At the r2SCAN meta-GGA level, ULu2O6 (space group P42/mnm, #136) shows a density ρ of 8.93 g/cm3, a formation energy with respect to competing phases of 43 meV/atom and a cohesive energy of the solid of 7.11 eV per atom.

According to r²SCAN+rVV10, Ac4RbSb3S2 (space group R3m, #160) has a density ρ of 6.44 g/cm3, a formation energy with respect to competing phases of 49 meV/atom and a cohesive energy of the solid of 4.80 eV per atom.

At the r²SCAN+rVV10 level, Bi4MgSr7I4 (space group Pc, #7) shows a density ρ of 5.23 g/cm3, a formation energy with respect to competing phases of 26 meV/atom and a cohesive energy of the solid of 3.35 eV per atom.

At the r2SCAN meta-GGA level, Ta35FeN18 (space group Cm, #8) shows a density ρ of 15.44 g/cm3, a formation energy with respect to competing phases of 30 meV/atom, a cohesive energy of the solid of 7.84 eV per atom and a density of states at the Fermi level of 0.31 per eV per atom.

At the r2SCAN meta-GGA level, Ru4ZrHfSi2 (space group P4/mmm, #123) shows a density ρ of 10.37 g/cm3, a formation energy with respect to competing phases of 2 meV/atom and a cohesive energy of the solid of 6.64 eV per atom.

At the r2SCAN meta-GGA level, BaPbAl4O2(BO3)4 (space group P-1) shows a density ρ of 3.93 g/cm3, a formation energy with respect to competing phases of 77 meV/atom and a cohesive energy of the solid of 6.31 eV per atom.

At the r²SCAN+rVV10 level, orthorhombic copper metagermanate shows a density ρ of 5.23 g/cm3, a formation energy with respect to competing phases of 61 meV/atom and a cohesive energy of the solid of 4.75 eV per atom. In the lab, it shows a density of 5.11 g/cm³.

At the r2SCAN meta-GGA level, Na2PbSn(SO4)3 (space group P213) shows a density ρ of 4.03 g/cm3, a formation energy with respect to competing phases of 39 meV/atom and a cohesive energy of the solid of 4.37 eV per atom.

At the r²SCAN+rVV10 level, FeW4N70Br (space group P1, #1) shows a density ρ of 2.79 g/cm3, a formation energy with respect to competing phases of 640 meV/atom and a cohesive energy of the solid of 4.44 eV per atom.

At the DFT-LDA level, fergusonite YNbO4 (space group C2/c) shows a density ρ of 5.80 g/cm3. Experiment gives it a density of 5.57 g/cm³ (β-fergusonite, calculated from cell).

At the r²SCAN+rVV10 level, MoDyO4Br (space group P-1, #2) shows a density ρ of 5.56 g/cm3 and a formation energy with respect to competing phases of -17 meV/atom.

At the r2SCAN meta-GGA level, AlCoAcLaO6 (space group P21/m, #11) (non-spin-polarized) shows a density ρ of 8.14 g/cm3 and a cohesive energy of the solid of 6.36 eV per atom.

At the r²SCAN+rVV10 level, AlPoI (space group Pmn21) shows a density ρ of 5.39 g/cm3, a formation energy with respect to competing phases of -35 meV/atom and a cohesive energy of the solid of 3.06 eV per atom.

According to r²SCAN+rVV10, CaRb4F6 (space group R-3c, #167) has a density ρ of 3.80 g/cm3, a formation energy with respect to competing phases of 18 meV/atom and a cohesive energy of the solid of 4.27 eV per atom.

According to DFT (PBEsol), ZnCuP (space group F-43m, #216) has a density ρ of 6.08 g/cm3, a formation energy with respect to competing phases of 74 meV/atom and a density of states at the Fermi level of 0.05 per eV per atom.

According to r²SCAN+rVV10, Cs2AsSe2 (space group C2/m, #12) has a density ρ of 4.31 g/cm3, a formation energy with respect to competing phases of 32 meV/atom and a cohesive energy of the solid of 3.02 eV per atom.

At the r²SCAN+rVV10 level, CaPtSc6I12 (space group R-3) shows a density ρ of 5.03 g/cm3, a formation energy with respect to competing phases of -3 meV/atom and a cohesive energy of the solid of 3.98 eV per atom.

According to r2SCAN meta-GGA, Al2Mo2LiB2 (space group Cmmm, #65) has a density ρ of 5.40 g/cm3, a cohesive energy of the solid of 5.02 eV per atom and a density of states at the Fermi level of 0.333 per eV per atom.

According to r²SCAN+rVV10, Ge2NbOF7 (space group P21, #4) has a density ρ of 4.03 g/cm3, a formation energy with respect to competing phases of 3 meV/atom and a cohesive energy of the solid of 4.88 eV per atom.

According to r2SCAN meta-GGA, V3AsN (space group Cmcm, #63) has a density ρ of 6.62 g/cm3, a formation energy with respect to competing phases of 61 meV/atom, a cohesive energy of the solid of 5.19 eV per atom and a density of states at the Fermi level of 0.60 per eV per atom.

According to DFT (PBEsol), diindium trisulfide (space group Pbcn, #60) has a density ρ of 5.09 g/cm3 and a formation energy with respect to competing phases of 29 meV/atom. When In2S3 (β, I41/amd) is measured, the density is 4.61 g/cm³.

At the r²SCAN+rVV10 level, TaNaTe2 (space group P63/mmc, #194) shows a density ρ of 7.68 g/cm3, a formation energy with respect to competing phases of 46 meV/atom and a cohesive energy of the solid of 4.25 eV per atom.

At the r2SCAN meta-GGA level, CaRb2O2 (space group Ibam, #72) shows a density ρ of 3.64 g/cm3, a formation energy with respect to competing phases of 62 meV/atom and a cohesive energy of the solid of 3.71 eV per atom.

At the r2SCAN meta-GGA level, cesium aluminum tungstate (space group Cmcm, #63) shows a density ρ of 6.12 g/cm3, a formation energy with respect to competing phases of 54 meV/atom and a cohesive energy of the solid of 6.11 eV per atom.